Computed values

crystal & case & method & remark & EA_vert [eV] & adiabatic electron affinity EA_ad [eV] & vertical electron detachment energy of the anion [eV] \\
\hline
gaseous Co(NH2)(iPr-amd) & name: amido(N,N'-diisopropylacetamidinato)cobalt & ωB97M-V//ωB97X-D3(BJ) & not checked against measurements & 0.12 & 0.45 & 0.99 \\